the reaction Cu(hfac)(cod)* → Cu(CF3C(O)CC(CF3)O)(cod)* + H* on Al/Cu-terminated η2-CuAl(001) (axes b < c < a), cod: 1,5-cyclooctadiene, hfac: hexafluoroacetylacetonate
functional: harmonic transition-state theory on r2SCAN+rVV10//rev-vdW-DF2
remark: the same calculation in rev-vdW-DF2 missed its lab check on barriers; an adsorbed state has a lower form, perhaps behind a barrier; it probably has a faster way to split
log10 k_fwd (s⁻¹) at 200 °C: -10.7
log10 k_fwd (s⁻¹) at 300 °C: -6.5
log10 k_fwd (s⁻¹) at 400 °C: -3.5

Al(CH3)2* → Al(CH3)* + CH3* on the Al/Co-terminated CoAl(110) surface with 14.3 preadsorbed Al atoms/nm², A = 0.91 nm²
functional: harmonic transition-state theory on r2SCAN+rVV10//rev-vdW-DF2
remark: the same calculation in rev-vdW-DF2 missed its lab check on clean surfaces' barriers; an adsorbed state may be short-lived; no saddle, as the path falls straight to the products; the slab's lower magnetic state isn't used
log10 k_fwd (s⁻¹) at 200 °C: 13.0
log10 k_fwd (s⁻¹) at 300 °C: 12.9
log10 k_fwd (s⁻¹) at 400 °C: 12.8

Ru(acac)2(CO)2* → Ru(CH3C(O)CHC(CH2)O)(acac)(CO)2* + H* on Ru(10-15) with 4.1 CH3 nm⁻² preadsorbed, 1.69 nm² cell, acac: acetylacetonate
functional: harmonic transition-state theory on optB88-vdW//rev-vdW-DF2
remark: the same calculation in rev-vdW-DF2 missed its lab check on clean surfaces' barriers; may be too fast, as any rise to the separated fragments isn't counted
log10 k_fwd (s⁻¹) at 200 °C: 6.3
log10 k_fwd (s⁻¹) at 300 °C: 7.3
log10 k_fwd (s⁻¹) at 400 °C: 8.0

reaction Zr(N(CH3)2)2(Cp)* → Zr(N(CH3)2)2* + (Cp)* on Al-terminated D023-ZrAl3(110)
functional: harmonic transition-state theory on rev-vdW-DF2
remark: this method missed its lab check on barriers; the saddle has no imaginary mode on a rigid slab
log10 k_fwd (s⁻¹) at 200 °C: -10.0
log10 k_fwd (s⁻¹) at 300 °C: -5.9
log10 k_fwd (s⁻¹) at 400 °C: -2.9
log10 of the reverse rate constant in s⁻¹ at 300 °C, per site at unit coverages: -1.0

CH3CH2OH* → CH2CH2OH* + H* on Ir(111) precovered with 7.8 CO/nm², A = 1.03 nm²
functional: harmonic transition-state theory on RPBE//rev-vdW-DF2
remark: the layer rearranges into a higher form than its reference, and a lower one may exist; the barrier may be too high, as the path starts above the reactants' lowest state; the reactant is unbound in this method, so this means little
log10 k_fwd (s⁻¹) at 200 °C: -5.2
log10 k_fwd (s⁻¹) at 300 °C: -2.2
log10 k_fwd (s⁻¹) at 400 °C: -0.1

(CH3)2NNH2(ads) → CH3N(CH2)NH2(ads) + H(ads) on Mo(110) at a Cl precoverage of 8.0 nm⁻², A = 1.12 nm²
functional: harmonic transition-state theory on rev-vdW-DF2
remark: this method missed its lab check on clean surfaces' barriers; the layer rearranges into a higher form than its reference, and a lower one may exist; the barrier may be too high, as the path starts above the reactants' lowest state; may be too fast, as any rise to the separated fragments isn't counted
log10 k_fwd (s⁻¹) at 200 °C: 2.0
log10 k_fwd (s⁻¹) at 300 °C: 3.6
log10 k_fwd (s⁻¹) at 400 °C: 4.8

the reaction Ni(CH3N(CH2)CH2CH2N(CH3)CH3)Cl2* → NiCl2* + CH3N(CH2)CH2CH2N(CH3)CH3* on Al-terminated Ni2Al3(10-11)
functional: harmonic transition-state theory on optB88-vdW//rev-vdW-DF2
remark: the same calculation in rev-vdW-DF2 missed its lab check on barriers
log10 k_fwd (s⁻¹) at 200 °C: 7.3
log10 k_fwd (s⁻¹) at 300 °C: 8.3
log10 k_fwd (s⁻¹) at 400 °C: 9.0
log10 of the reverse rate constant in s⁻¹ at 300 °C, per site at unit coverages: 4.5

the reaction Al(CH3CH(CH2)CH3)3* → Al(CH3CH(CH2)CH3)2* + CH3CH(CH2)CH3* on Al-terminated RuAl(100)
functional: harmonic transition-state theory on r2SCAN+rVV10//rev-vdW-DF2
remark: the same calculation in rev-vdW-DF2 missed its lab check on barriers
log10 k_fwd (s⁻¹) at 200 °C: 2.8
log10 k_fwd (s⁻¹) at 300 °C: 4.7
log10 k_fwd (s⁻¹) at 400 °C: 6.0

step RuO4* → RuO3* + O* on Cl-precovered CsCl-type RuSi(110) (Ru/Si termination, 6.2 Cl nm⁻²), A = 0.97 nm²
functional: harmonic transition-state theory on optB88-vdW//rev-vdW-DF2
remark: the same calculation in rev-vdW-DF2 missed its lab check on clean surfaces' barriers; the surface itself rearranges; the layer rearranges into a higher form than its reference, and a lower one may exist; the saddle has no imaginary mode on a rigid slab; the search may have missed a lower arrangement of the layer; may be too fast, as any rise to the separated fragments isn't counted
log10 k_fwd (s⁻¹) at 200 °C: 12.5
log10 k_fwd (s⁻¹) at 300 °C: 12.6
log10 k_fwd (s⁻¹) at 400 °C: 12.7

CoH(PF3)* → CoH* + PF3* on Co/Si-terminated CoSi2(110)
functional: harmonic transition-state theory on r2SCAN+rVV10//rev-vdW-DF2
remark: the same calculation in rev-vdW-DF2 missed its lab check on barriers
log10 k_fwd (s⁻¹) at 200 °C: 8.1
log10 k_fwd (s⁻¹) at 300 °C: 8.9
log10 k_fwd (s⁻¹) at 400 °C: 9.5
log10 of the reverse rate constant in s⁻¹ at 300 °C, per site at unit coverages: 2.7

the reaction MoO2Br2* → MoOBr2* + O* on Si-terminated tetragonal MoSi2(112) precovered with 8.1 Cl per nm², 1.24 nm² cell
functional: harmonic transition-state theory on r2SCAN+rVV10//rev-vdW-DF2
remark: the same calculation in rev-vdW-DF2 missed its lab check on clean surfaces' barriers; the surface itself rearranges; an adsorbed state may be short-lived; the layer has a lower arrangement that the search missed; the layer rearranges into a higher form than its reference, and a lower one may exist; may include a further rebuilding of the surface; may be too fast, as any rise to the separated fragments isn't counted
log10 k_fwd (s⁻¹) at 200 °C: 11.6
log10 k_fwd (s⁻¹) at 300 °C: 11.6
log10 k_fwd (s⁻¹) at 400 °C: 11.5

reaction Ti(N(CH3)2)3(Cp)* + H* → Ti(N(CH3)2)2(Cp)* + HN(CH3)2* on Si/Ti-terminated C54-TiSi2(131) (axes a < b < c)
functional: harmonic transition-state theory on rev-vdW-DF2
remark: this method missed its lab check on barriers; an adsorbate's ring lies on the surface, and has nearly left its metal; only an estimate, as no saddle converged
log10(k_f/s⁻¹) at 200 °C, per site at unit coverages: 2.5
log10(k_f/s⁻¹) at 300 °C, per site at unit coverages: 4.3
log10(k_f/s⁻¹) at 400 °C, per site at unit coverages: 5.5

the reaction H2* → 2 H* on Al/Ir-terminated IrAl(110) precovered with 2.9 N(CH3)2 per nm², 1.02 nm² cell
functional: harmonic transition-state theory on r2SCAN+rVV10//rev-vdW-DF2
remark: the same calculation in rev-vdW-DF2 missed its lab check on clean surfaces' barriers; the saddle is mainly another motion than the bond's breaking
log10 k_fwd (s⁻¹) at 200 °C: 10.6
log10 k_fwd (s⁻¹) at 300 °C: 10.8
log10 k_fwd (s⁻¹) at 400 °C: 11.0
log10 of the reverse rate constant in s⁻¹ at 300 °C, per site at unit coverages: -1.9
decadic logarithm of the reactive sticking coefficient at 300 °C in the absence of blocking by the layer: -1.1

surface step Si3H8* + Cl* → SiH3SiH2SiH2* + HCl* on the Ni/Si-terminated NiSi(111) surface at a preadsorbed Cl coverage of 6.9 nm⁻², A = 1.16 nm²
functional: harmonic transition-state theory on optB88-vdW//rev-vdW-DF2
remark: the same calculation in rev-vdW-DF2 missed its lab check on clean surfaces' barriers; an adsorbed state may be short-lived; the layer rearranges into a higher form than its reference, and a lower one may exist; the surface itself rearranges
log10(k_f/s⁻¹) at 200 °C, per site at unit coverages: -1.6
log10(k_f/s⁻¹) at 300 °C, per site at unit coverages: 0.9
log10(k_f/s⁻¹) at 400 °C, per site at unit coverages: 2.6

reaction H2* + Cl* → HCl* + H* on Si-terminated MnP-type RhSi(011) (axes b < a < c) precovered with 8.8 Cl per nm², A = 1.58 nm²
functional: harmonic transition-state theory on rev-vdW-DF2
remark: this method missed its lab check on clean surfaces' barriers
log10(k_f/s⁻¹) at 200 °C, per site at unit coverages: 6.6
log10(k_f/s⁻¹) at 300 °C, per site at unit coverages: 7.7
log10(k_f/s⁻¹) at 400 °C, per site at unit coverages: 8.5
log10 of the reverse rate constant in s⁻¹ at 300 °C, per site at unit coverages: 7.7

decomposition of surface-bound CH3C(CH3)OH to surface-bound CH3C(CH3)O and hydrogen adatom on Pt(111)
functional: harmonic transition-state theory on optB88-vdW//rev-vdW-DF2
remark: the same calculation in rev-vdW-DF2 missed its lab check on barriers
log10 k_fwd (s⁻¹) at 200 °C: 5.5
log10 k_fwd (s⁻¹) at 300 °C: 6.7
log10 k_fwd (s⁻¹) at 400 °C: 7.5
log10 of the reverse rate constant in s⁻¹ at 300 °C, per site at unit coverages: 5.7

the reaction HfNF2* → HfF2* + N* on Hf/N-terminated HfN(100)
functional: harmonic transition-state theory on optB88-vdW//rev-vdW-DF2
remark: the same calculation in rev-vdW-DF2 missed its lab check on barriers; the saddle has no imaginary mode on a rigid slab; a much lower path may exist
log10 k_fwd (s⁻¹) at 200 °C: -16.4
log10 k_fwd (s⁻¹) at 300 °C: -11.2
log10 k_fwd (s⁻¹) at 400 °C: -7.5
log10 of the reverse rate constant in s⁻¹ at 300 °C, per site at unit coverages: 7.5

Ni(CH2CHCH2)(CH2CCH2)–H bond-breaking step Ni(CH2CHCH2)2* → Ni(CH2CHCH2)(CH2CCH2)* + H* on Ni-terminated δ-Ni2Si(100) (b < a < c) with 4.8 I nm⁻² preadsorbed, A = 1.05 nm²
functional: harmonic transition-state theory on r2SCAN+rVV10//rev-vdW-DF2
remark: the same calculation in rev-vdW-DF2 missed its lab check on clean surfaces' barriers; close to its periodic image, so may depend on the cell's size; the barrier may be too high, as the path starts above the reactants' lowest state; the layer rearranges into a higher form than its reference, and a lower one may exist; may be too fast, as any rise to the separated fragments isn't counted
log10 k_fwd (s⁻¹) at 200 °C: -1.6
log10 k_fwd (s⁻¹) at 300 °C: 0.9
log10 k_fwd (s⁻¹) at 400 °C: 2.6

the reaction Rh(MeCp)(chd)* → Rh(chd)* + (MeCp)* on Rh(211) precovered with 1.7 (MeCp) per nm², 1.78 nm² cell, chd: 1,3-cyclohexadiene
functional: harmonic transition-state theory on rev-vdW-DF2
remark: this method missed its lab check on clean surfaces' barriers; an adsorbed state may be short-lived; the layer has a lower arrangement that the search missed; the barrier may be far too high, as the top wasn't joined to the reactant; no saddle, as the path falls straight to the products; may be too fast, as any rise to the separated fragments isn't counted
log10 k_fwd (s⁻¹) at 200 °C: 8.9
log10 k_fwd (s⁻¹) at 300 °C: 9.5
log10 k_fwd (s⁻¹) at 400 °C: 10.0

the reaction Al(hfac)Cl* → Al(hfac)* + Cl* on Al/Cu-terminated θ-CuAl2(101), hfac: hexafluoroacetylacetonate
functional: harmonic transition-state theory on r2SCAN+rVV10//rev-vdW-DF2
remark: the same calculation in rev-vdW-DF2 missed its lab check on barriers
log10 k_fwd (s⁻¹) at 200 °C: 7.5
log10 k_fwd (s⁻¹) at 300 °C: 8.4
log10 k_fwd (s⁻¹) at 400 °C: 9.1
log10 of the reverse rate constant in s⁻¹ at 300 °C, per site at unit coverages: 10.3

dissociation of adsorbed AlFI into AlF* and I* on Al-terminated NiAl(100)
functional: harmonic transition-state theory on RPBE//rev-vdW-DF2
remark: the saddle is mainly another motion than the bond's breaking
log10 k_fwd (s⁻¹) at 200 °C: 11.9
log10 k_fwd (s⁻¹) at 300 °C: 12.0
log10 k_fwd (s⁻¹) at 400 °C: 12.0
log10 of the reverse rate constant in s⁻¹ at 300 °C, per site at unit coverages: 5.8

reaction Co(Me-amd)2* → Co(CH3NC(CH3)NCH2)(Me-amd)* + H* on Co/Si-terminated CoSi(100) precovered with 3.8 I per nm², 1.56 nm² cell, Me-amd: N,N'-dimethylacetamidinate
functional: harmonic transition-state theory on rev-vdW-DF2
remark: this method missed its lab check on clean surfaces' barriers; the barrier may be far too high, as the path may not begin at the reactant's lowest pose; the search may have missed a lower arrangement of the layer; may be too fast, as any rise to the separated fragments isn't counted
log10 k_fwd (s⁻¹) at 200 °C: -6.0
log10 k_fwd (s⁻¹) at 300 °C: -2.5
log10 k_fwd (s⁻¹) at 400 °C: -0.1

MoOCl4* + Si* → MoOCl3* + SiCl* step on Si-terminated Mo3Si(110) bearing a Si precoverage of 8.9 atoms per nm², A = 1.35 nm²
functional: harmonic transition-state theory on optB88-vdW//rev-vdW-DF2
remark: the same calculation in rev-vdW-DF2 missed its lab check on clean surfaces' barriers; an adsorbed state may be short-lived; it may split as it lands; only an estimate, as no saddle converged; may be too fast, as any rise to the separated fragments isn't counted
log10(k_f/s⁻¹) at 200 °C, per site at unit coverages: 12.1
log10(k_f/s⁻¹) at 300 °C, per site at unit coverages: 12.3
log10(k_f/s⁻¹) at 400 °C, per site at unit coverages: 12.5

the reaction ScCp2Cl* → ScCpCl* + (Cp)* on Al/Sc-terminated Al3Sc(111) precovered with 6.9 CH3 per nm², 2.03 nm² cell
functional: harmonic transition-state theory on RPBE//rev-vdW-DF2
remark: the barrier may be far too high, as the path may not begin at the reactant's lowest pose; DFT didn't follow the whole path; may be too fast, as any rise to the separated fragments isn't counted; the reactant is unbound in this method, so this means little
log10 k_fwd (s⁻¹) at 200 °C: -17.4
log10 k_fwd (s⁻¹) at 300 °C: -12.2
log10 k_fwd (s⁻¹) at 400 °C: -8.6